DFT results

revPBE predicts that Al3BIn2N6 [#156] (fixed Ga2Al3BN6 cell) has a hole mass (harmonic mean over directions) of 0.903 m_e.
LAK predicts that tetragonal germanium oxide has a hole mass (harmonic mean over directions) of 1.372 m_e.
r2SCAN predicts that NbO6Pb2Tl [#38] (remark: doubtful) has a hole mass (harmonic mean over directions) of 1.019 m_e.
r2SCAN predicts that ordered ScIn0.5Ga0.5O3 [#164] has a hole mass (harmonic mean over directions) of 0.775 m_e.
optB88-vdW gives Sn3SSe5 [P3m1] a hole mass (harmonic mean over directions) of 0.553 m_e, a shear modulus (Hill average) of 17.71 GPa, a Young's modulus (Hill average) of 44.90 GPa, an elastic constant C11 of 96.47 GPa and an elastic constant C12 of 27.09 GPa.
PBEsol predicts that AlInO3 [#155] (+0.8% (11-20) biaxial strain) (remark: doubtful) has a hole mass (harmonic mean over directions) of 1.652 m_e.
PBE+D3 gives cubic perovskite RbZnF3 [Pm-3m] (-1% biaxial strain in the (110) plane) (remark: doubtful) a hole mass (harmonic mean over directions) of 1.136 m_e.
PBEsol gives TiSi3O8 [P3] (at 1.5 GPa) a hole mass (harmonic mean over directions) of 1.911 m_e.